Simulation summary

Within ωB97M-V/SMD//B3LYP-D4, aqueous silicon–silicon bond oxidation in the Si(OH)3–Si(SiH3)3 cluster model of Si with peracetic acid as the oxidizer (stepwise oxidative pathway, 1 M etchant, 3 added explicit waters) (remark: this method missed its lab check; the change with temperature is unreliable) is found to have a largest free energy barrier at 80 °C measured from the reactants or any preceding minimum of 80.1 kJ mol⁻¹ and a log10 of the reaction rate per bond in 1/s from the Eyring equation at 80 °C with 1 M etchant of 1.0.